First-principles data

| compound | case | functional | remark | result |
|---|---|---|---|---|
| Si• with Ge, O and Si back bonds near the interface of HfO2/SiO2 on Si0.5Ge0.5(001) coherently strained to Si | 0.6 Å into the Si0.5Ge0.5 from interface 1, the upper (001) face of Si0.5Ge0.5 against SiO2 | DFT-r2SCAN | one site in one model; one charge is only metastable; the same calculation in HSE06 failed its lab check on Si and SiC | (+1/0) charge transition level above the VBM of Si0.5Ge0.5 -0.26 eV; (0/-1) charge transition level above the VBM of Si0.5Ge0.5 0.60 eV |
| a Ge dangling bond (backed by two Si and one Ge) near the interface of SiO2 on relaxed Si0.5Ge0.5(001) | 0.5 Å into the Si0.5Ge0.5 from interface 2 | DFT-HSE06 | one site in one model; one charge is only metastable; this method failed its lab check on Si and SiC | (+1/0) charge transition level above the VBM of Si0.5Ge0.5 -0.48 eV; EC − Et (+1/0, Si0.5Ge0.5) 1.41 eV; (+1/0) charge transition level above the VBM of amorphous SiO2 3.78 eV; Ec − E(+1/0), amorphous SiO2 3.69 eV |
| interstitial H near the interface of pseudomorphic Si0.5Ge0.5 on Si(001) | 1.4 Å into the Si0.5Ge0.5 from interface 1, bonded to 1 Ge + 1 Si at charge +1, bonded to 1 Si at charge -1 | TASK | one site in one model; a metastable level in HSE06; its depth differs with its charge; the same calculation in HSE06 missed its lab check | (+1/0) charge transition level above the VBM of Si0.5Ge0.5 0.32 eV |